DFT results

rhombohedral Cs$_{4}$F$_{12}$Mg$_{3}$Pb (space group R$\bar{3}$m, No. 166); r²SCAN; electron density of states mass 1.2 m_e; effective density of conduction states at 300 K 3.2e+19 per cm³; distance to the next conduction band 0.35 eV; hole mass 5.7 m_e; hole density of states mass 10 m_e; effective density of valence states at 300 K 8e+20 per cm³
orthorhombic Ba$_{2}$F$_{8}$Zr (space group Pnma, No. 62); r²SCAN; electron density of states mass 16 m_e; effective density of conduction states at 300 K 1.5e+21 per cm³; distance to the next conduction band 0.00 eV; hole mass 40 m_e; hole density of states mass 28 m_e; effective density of valence states at 300 K 3.7e+21 per cm³